Simulation summary

Task: estimate the PBEsol at r²SCAN's lattice result for the S_{O}-B_{Si} complex in quartz (silicon(IV) oxide) in P3221 (charge +2, C1 symmetry, local vibrational mode: the 2nd highest of 2, mainly a stretch of O-B) (remark: its lab check passed, but had no case like this; may lie within the host's longitudinal optical band).
Answer: harmonic wavenumber 1259 cm-1

Q: What does r²SCAN+rVV10 give for a gain peak (mostly the free N-H stretch of weakly hydrogen-bonded NH2 bonded to Al and N) in the infrared difference spectrum (after less before, reacting groups only, field normal to the surface, 20 cm-1 line width) of the step N2H4(g) → N2H3* + H* (at two bonded surface atoms (bare Al and bare N)) on clean AlN(10-10) (1.2 nm² cell) (remark: the product may have lower forms)?
A: The harmonic wavenumber is 3436 cm-1.

Q: What does RPBE at r²SCAN's lattice give for interstitial B in C in Fd-3m (charge +1, Cs but nearly C2v symmetry, local vibrational mode: the highest of 2, mainly a stretch of C-B) (remark: the structure may be metastable in r2SCAN)?
A: The harmonic wavenumber is 1797 cm-1.

Q: What does HSE06 at r²SCAN's lattice give for the C_{i}-Al_{Si} complex in 4H-carborundum in P63mc (4H polytype, charge -1, Cs symmetry, local vibrational mode: the 2nd highest of 2, in a phonon gap) (remark: its lab check passed, but had no case like this)?
A: The harmonic wavenumber is 661 cm-1.

Q: What does HSE06 at r²SCAN's lattice give for the V_{Si}-N_{Si} complex in elemental silicon-I (charge 0, Cs symmetry, local vibrational mode: the highest of 2)?
A: The harmonic wavenumber (64-site cell, one k-point) is 683 cm-1.

Q: What does ωB97X-D3(BJ) give for gaseous TaOBr2 (name: dibromooxotantalum)?
A: The harmonic wavenumber (mode 1 of 6 in ascending order) is 43 cm-1, the harmonic wavenumber (mode 2 of 6 in ascending order) is 67 cm-1, the harmonic wavenumber (mode 3 of 6 in ascending order) is 191 cm-1, the harmonic wavenumber (mode 4 of 6 in ascending order) is 255 cm-1, the harmonic wavenumber (mode 5 of 6 in ascending order) is 320 cm-1 and the harmonic wavenumber (mode 6 of 6 in ascending order) is 1042 cm-1.

Task: estimate the PBEsol at r²SCAN's lattice result for the H_{i}-N_{As} complex in zincblende gallium monoarsenide (charge +1, C3v symmetry, local vibrational mode: the 2nd highest of 4, a bend or wag of H across its bond to N, 2-fold degenerate).
Answer: harmonic wavenumber (64-site cell, one k-point) 865 cm-1

Q: What does HSE06 at r²SCAN's lattice give for the N_{i}-H_{i} complex in monoclinic hafnium(IV) oxide in P21/c (charge +2, C1 symmetry, local vibrational mode: the 3rd highest of 4, a bend or wag of H across its bond to N) (remark: the structure may be metastable in r2SCAN)?
A: The harmonic wavenumber is 1359 cm-1.

Task: estimate the ωB97X-D3(BJ) result for gaseous SFCl⁻ (doublet, anion of: chlorofluorosulfur).
Answer: harmonic wavenumber (mode 1 of 3 in ascending order) 100 cm-1, harmonic wavenumber (mode 2 of 3 in ascending order) 224 cm-1 and harmonic wavenumber (mode 3 of 3 in ascending order) 528 cm-1

Task: estimate the r²SCAN+rVV10 result for the band of the bend of SiH bonded to Ge and two Si (2 modes per cell) at the reacting site after the step SiH2Cl2(g) → SiHCl2* + H* (at the two atoms of one dimer (bare Si and bare Si)) on clean Si0.75Ge0.25(001)-2×1 (2.4 nm² per periodic cell) (remark: the product may have lower forms).
Answer: harmonic wavenumber (intensity-weighted mean) 614 cm-1 and harmonic wavenumber with D in place of H 463 cm-1

Q: What does RPBE at r²SCAN's lattice give for the Si_{Ga}-Li_{Zn} complex in indium gallium zinc oxide in P2/m (Ga and Zn ordered in rows, charge 0, C1 symmetry, local vibrational mode: the highest of 4) (remark: its lab check passed, but had no case like this)?
A: The harmonic wavenumber is 880 cm-1.

Task: estimate the ωB97X-D3(BJ) result for gaseous Pd(CO)⁻ (doublet, anion of: carbonylpalladium).
Answer: harmonic wavenumber (mode 1 of 4 in ascending order) 165 cm-1, harmonic wavenumber (mode 2 of 4 in ascending order) 167 cm-1, harmonic wavenumber (mode 3 of 4 in ascending order) 490 cm-1 and harmonic wavenumber (mode 4 of 4 in ascending order) 2032 cm-1

Q: What does rev-vdW-DF2 give for the band of the symmetric Al-O stretch of OH bonded to two Al (mixed with the skeletal bend at Al bonded to five O; one mode per cell) on amorphous Al2O3 with 7.2 OH/nm² (1.1 nm² per periodic cell) (remark: such values missed their lab check in r2SCAN+rVV10; one small patch, and a learned potential made the glass; less sure, as it couples to atoms that were held)?
A: The harmonic wavenumber is 614 cm-1.

Q: What does rev-vdW-DF2 give for the band of the Si-N stretch of NH2 bonded to Si (mixed with the motion of the slab's own bonds; skeletal bend at Si bonded to four N; 9 modes per cell) on β-Si3N4(0001) with 6.0 NH2 and 6.0 NH per nm² (1.5 nm² cell) (remark: such values missed their lab check in r2SCAN+rVV10)?
A: The harmonic wavenumber (intensity-weighted mean) is 804 cm-1.

Task: estimate the r²SCAN+rVV10 result for the band of the antisymmetric C-H stretch of CH3 bonded to Ru and Si (2 modes per cell) at the reacting site before the step Cl* + SiMe3* → SiMe3Cl (earlier: SiMe3Cl dissociates at its bond to Cl) on bare Ru(0001) (1.0 nm² cell) (remark: such values missed their lab check in r2SCAN+rVV10).
Answer: harmonic wavenumber (intensity-weighted mean) 3104 cm-1, anharmonic wavenumber (Morse estimate) 2974 cm-1 and harmonic wavenumber with D in place of H 2300 cm-1

Q: What does ωB97X-D3(BJ) give for gaseous YO(OH)⁺ (doublet, cation of: hydroxooxoyttrium)?
A: The harmonic wavenumber (mode 1 of 6 in ascending order) is 130 cm-1, the harmonic wavenumber (mode 2 of 6 in ascending order) is 420 cm-1, the harmonic wavenumber (mode 3 of 6 in ascending order) is 487 cm-1, the harmonic wavenumber (mode 4 of 6 in ascending order) is 624 cm-1, the harmonic wavenumber (mode 5 of 6 in ascending order) is 746 cm-1 and the harmonic wavenumber (mode 6 of 6 in ascending order) is 3925 cm-1.